First-principles data

Calculations on Cs2AgAlF6 (space group R-3m) with r2SCAN+rVV10 yield a heat of formation of -3.10 eV/atom.

With r2SCAN, without spin-orbit coupling, averaged at 300 K, we obtain for YInTeO6 (space group P321) a direction-averaged hole mass of 13.39 m0.

Calculations on Ag6CdSb (space group Pmm2) with r2SCAN yield a density of 9.81 g/cm³, an energy above the convex hull of competing phases of 33 meV/atom, a cohesive energy of 2.60 eV/atom and a Fermi-level density of states of 0.28 per eV per atom.

Calculations on RhPdSi (space group F-43m) (wavelength: 633, thickness: 10) with PBEsol, for the best-conducting or the mean polarisation yield a first plasmon energy E_p (best-conducting or mean polarisation) of 13.22 eV.

Calculations on CaLa3ON3 (space group I-43m) with r2SCAN+rVV10 yield a density of 6.12 g/cm³, an energy above the convex hull of competing phases of 46 meV/atom and a cohesive energy of 5.99 eV/atom.

Calculations on RbBaAs (space group P-62m) with r2SCAN+rVV10 yield a heat of formation of -0.93 eV/atom.

With r2SCAN, we obtain for Li5MgAlSi (space group R3m) a heat of formation of -0.16 eV/atom.

Calculations on BaCaI4 (space group P2/c) with r2SCAN+rVV10 yield an average volume per atom of 43.4 Å³/atom.

Calculations on K3Cu3Bi2 (space group R-3m) with r2SCAN+rVV10 yield an effective hole mass m_h* along the direction of largest mass of 1.26 m0, a separation ΔE between the top valence band and the next lower band at the hole band edge of 0.34 eV, a minimum interband spacing to the next-higher band over near-edge electron states of 0.73 eV, a smallest energy separation to the next band among states near the valence band maximum of 0.00 eV, a larger of the average electron and hole effective masses of 0.79 m0 and an electron vs. hole anisotropy contrast of 24.5.

Calculations on SnGeS3 (space group Cc) with r2SCAN+rVV10 yield a density of 3.66 g/cm³, an energy above the convex hull of competing phases of 30 meV/atom and a cohesive energy of 3.78 eV/atom. Experimentally, SnGeS3 (monoclinic, P21/c) has a density of 3.879 g/cm³ (calculated from X-ray cell).

With derived from perturbation theory for the dielectric response (r2SCAN), we obtain for InTeBr (space group P21/c) a refractive index for light polarised along the slowest principal axis of 2.55 and an average Born effective charge of In of 2.52 e.

Calculations on RbNaPb2O3 (space group R32) (temperature: 300, carriers: holes, doping: 19) with r2SCAN yield an AMSET-calculated p-type mobility at 300 K along the axis with the second-highest mobility of 22 cm2/V·s, a ratio of POP to total scattering rate for holes in the pristine crystal at T = 300 K of 96 %, a hole mobility at p = 10¹⁹ cm⁻³ and 300 K (AMSET) of 21 cm2/V·s, an AMSET electrical conductivity at 300 K for a hole concentration of 10¹⁹ cm⁻³ of 33 S/cm, a maximum p-type thermoelectric figure of merit at 300 K (assumed κ_L) of 0.13 and a hole deformation potential of 1.4 eV.